DFT results

first transition state in the aqueous cleavage of the Sn-O bond of Sn(CH3)2(OH)-OSn(OH)2CH3 (a cluster model of a tin-oxo resist) by HF2⁻, 3 further explicit waters, etchant at 1 mol/L, a path on which the metal first binds the new group; at this point: Sn-F forms and H transfer by ωB97M-V/SMD//B3LYP-D4 -> Wiberg bond order between the central Sn and the leaving O 0.62, IAO partial charge of the central Sn 1.71 e, IAO charge q(O) of the leaving atom -1.01 e, forming-bond Sn–F Wiberg index 0.07
third transition state of the Sn-O bond rupture mechanism in the wet etching of SnO₂ by aqueous HF₂⁻ (cluster model Sn(OH)₃-OSn(OH)₃), 4 further explicit waters, etchant at 1 mol/L, a path on which the metal first binds the new group; at this point: Sn-O breaks by ωB97M-V/SMD//B3LYP-D4 -> Wiberg bond order between the central Sn and the leaving O 0.05, IAO partial charge of the central Sn 2.03 e, IAO charge q(O) of the leaving atom -0.90 e
the second transition state in the aqueous cleavage of the Sn-O bond of Sn(OH)3-OSn(OH)3 (a cluster model of SnO2) by acetic acid, 3 further explicit waters, etchant at 1 mol/L, a path on which the metal first binds the new group; at this point: Sn-O breaks and H transfer by ωB97M-V/SMD//B3LYP-D4 -> Wiberg bond order between the central Sn and the leaving O 0.06, IAO partial charge of the central Sn 1.96 e, IAO charge q(O) of the leaving atom -0.71 e